Computed values

When the (112) surface of Ba3Au4Al4 in Immm is calculated with r²SCAN, the work function Φ is 3.00 eV.